Simulation summary

r²SCAN predicts that Ge-site Si (Si$_{Ge}$) in Hf$_{3}$Ru$_{4}$Ge [Pmmm] (1 in every 4 substituted) has a substitution energy of -0.5 eV.
r²SCAN+D3(BJ) predicts that In$_{4}$Se$_{3}$S [P1] has an electron effective mass m* of 0.27 m_e.
LDA gives Mn-site Fe (Fe$_{Mn}$) (next to 1 Ag, 5 Mn and 8 Pd) in Mn$_{4}$Pd$_{5}$Ag [P4/mmm] (25% Fe-doped) (remark: not the ground state) a density of states N(E) averaged over approximately E$_{F}$ ± 0.4 eV of 0.678 states/eV per atom, a spin polarization near E$_{F}$ of -51.25 %, a total spin moment m$_{s}$ of the cell of 16.69 μ_B and a highest spin moment of any atom of 3.827 μ_B.
GGA-PBEsol gives orthorhombic Ag2GeS4Zn [#31] a m$_{h}$* (harmonic average over directions) of 0.358 m_e, a modulus of rigidity (Hill average) of 21.54 GPa, a Young's modulus (Voigt–Reuss–Hill average) of 58.48 GPa, a Poisson's ratio (Hill) of 0.357 and a polycrystalline P-wave velocity of 4.496 km s⁻¹.